First-principles data

formula & symmetry & case & method & remark & result & experimental value \\
\hline
Bi2 Se1 & P-3m1, No. 164 & - & LDA & - & density of states within about 0.4 eV of the Fermi level 0.430 states/eV per atom & - \\
ordered Si3.5Ge0.5C3 & R3m, No. 160 & pressurized to 6 GPa & LDA & - & density of states within about 0.4 eV of the Fermi level 0.122 states/eV per atom & - \\
Mo2 Nb1 S8 W1 & Imm2, No. 44 & (010) biaxial strain, ε = +1% & optB86b-vdW & - & density of states within about 0.4 eV of the Fermi level 0.223 states/eV per atom & - \\
VTa2NbO8 & Cmm2 & +2% biaxial strain in the (001) plane, other dimensions held & GGA-PBEsol & - & density of states within about 0.4 eV of the Fermi level 0.402 states/eV per atom; spin polarisation near the Fermi level 29.80 %; largest spin moment on one atom 2.028 μB; mean in-plane stress, positive in tension 9.663 GPa & - \\
β-pyrochlore CsOs2O6 & - & - & TPSS & - & density of states within about 0.4 eV of the Fermi level 0.615 states/eV per atom & - \\
B5 In1 N3 P3 & P3m1, No. 156 & - & LDA & - & density of states within about 0.4 eV of the Fermi level 0.250 states/eV per atom & - \\
ordered TiSe1.25Te0.75 & Pm, No. 6 & - & PBE+D3(BJ) & - & density of states within about 0.4 eV of the Fermi level 0.611 states/eV per atom & - \\
NbW2MoSe8 & Pmm2 & -1.5% biaxial strain in the (010) plane & PBE+D3(BJ) & doubtful: the average over energy may be far from the value at the Fermi level itself, and can even change the other way & density of states within about 0.4 eV of the Fermi level 0.278 states/eV per atom & - \\
Nb3 P1 & I-42m, No. 121 & pressurized to 20 GPa & GGA-PBEsol & doubtful: the average over energy may be far from the value at the Fermi level itself, and can even change the other way & density of states within about 0.4 eV of the Fermi level 0.791 states/eV per atom & - \\
As1 B2 In4 P3 Sb2 & Cm, No. 8 & - & SCAN & - & density of states within about 0.4 eV of the Fermi level 0.274 states/eV per atom & - \\
O4 Ti1 V1 & P21/c, No. 14 & - & GGA-PBEsol & - & density of states within about 0.4 eV of the Fermi level 0.429 states/eV per atom; spin polarisation near the Fermi level 86.20 %; largest spin moment on one atom 0.745 μB & - \\
C5 Ge2 Si5 & Cm, No. 8 & pressurized to 4 GPa & revPBE+D3(BJ) & doubtful: the cells may differ in a second way, such as a distortion that only some of them made, so their differences needn't come from the stated change & density of states within about 0.4 eV of the Fermi level 0.257 states/eV per atom & - \\
Ni3 P8 Ti4 & P-4m2, No. 115 & (001) biaxial strain, ε = -0.8% & GGA-PBE & - & density of states within about 0.4 eV of the Fermi level 0.462 states/eV per atom; energy relative to the unstrained cell 1.710 meV/atom; mean in-plane stress, positive in tension -2.000 GPa & - \\
TiRuSi & Pnma & - & GGA-PBEsol & - & density of states within about 0.4 eV of the Fermi level 0.592 states/eV per atom & - \\
Al5 Co2 & P63/mmc, No. 194 & - & LAK & - & density of states within about 0.4 eV of the Fermi level 0.252 states/eV per atom & - \\
B2 MnZn & Pm-3m, No. 221 & - & PW91 & - & density of states within about 0.4 eV of the Fermi level 0.617 states/eV per atom; largest spin moment on one atom 3.356 μB & Mn0.50Zn0.50 (alloy, β1, CsCl type, Pm-3m): ordered moment 3.4 μB (for Mn, canted, total Mn moment, neutron diffraction) \\
BaMoP2O8 & C2/m & +1.6% biaxial strain in the (001) plane & r2SCAN+rVV10 & doubtful & density of states within about 0.4 eV of the Fermi level 0.212 states/eV per atom; spin polarisation near the Fermi level 100 % & - \\
Nb1 S1 Te1 & F-43m, No. 216 & - & r²SCAN & - & density of states within about 0.4 eV of the Fermi level 0.661 states/eV per atom & - \\
Sn5Si9 & R3m & on the lattice of Ge5Si9 & rSCAN & - & density of states within about 0.4 eV of the Fermi level 0.088 states/eV per atom & - \\
Fe1 Mo4 Se8 & F-43m, No. 216 & - & r²SCAN & - & density of states within about 0.4 eV of the Fermi level 0.498 states/eV per atom; spin polarisation near the Fermi level -34.39 %; largest spin moment on one atom 3.616 μB & - \\
4Hc-tantalum(IV) selenide & - & - & r2SCAN+D3(BJ) & doubtful & density of states within about 0.4 eV of the Fermi level 0.623 states/eV per atom & - \\
Mo1 Nb1 S1 Se3 & P3m1, No. 156 & - & LDA & - & density of states within about 0.4 eV of the Fermi level 0.420 states/eV per atom & - \\
Al1 Pt1 & P4/mmm, No. 123 & - & GGA-PBEsol & - & density of states within about 0.4 eV of the Fermi level 0.337 states/eV per atom & - \\
S8 Ta1 W3 & P-6m2, No. 187 & - & optB88-vdW & - & density of states within about 0.4 eV of the Fermi level 0.177 states/eV per atom & - \\
C1 Si3 & P3m1, No. 156 & pressurized to 1.5 GPa & GGA-PBEsol & - & density of states within about 0.4 eV of the Fermi level 0.251 states/eV per atom & - \\
Lu2ScTl9 & P-3m1 & - & PBEsol+SOC & - & density of states within about 0.4 eV of the Fermi level 0.523 states/eV per atom & - \\
Au2 Br1 O3 & R-3m, No. 166 & using the Au2O3Cl cell parameters & GGA-PBEsol & doubtful & density of states within about 0.4 eV of the Fermi level 0.788 states/eV per atom & - \\
ordered PtS0.5Se1.5 & C2/m, No. 12 & - & PBE+D3(BJ) & - & density of states within about 0.4 eV of the Fermi level 0.231 states/eV per atom; energy relative to the Pm order 0.906 meV/atom & - \\
N2 Nb1 Ru1 & P-6, No. 174 & pressurized to 6 GPa & rSCAN & - & density of states within about 0.4 eV of the Fermi level 0.565 states/eV per atom & - \\
S1 Ta1 Te1 & F-43m, No. 216 & - & r²SCAN & doubtful & density of states within about 0.4 eV of the Fermi level 0.637 states/eV per atom & - \\
Mo2 Re2 S1 Se7 & P3m1, No. 156 & pressurized to 4 GPa & rev-vdW-DF2 & - & density of states within about 0.4 eV of the Fermi level 0.525 states/eV per atom & - \\
Co1 Cu1 & R-3m, No. 166 & - & TPSS & doubtful: differences from other cells or methods may come from unequal k-meshes, smearings or other settings & density of states within about 0.4 eV of the Fermi level 0.801 states/eV per atom; spin polarisation near the Fermi level -60.21 % & - \\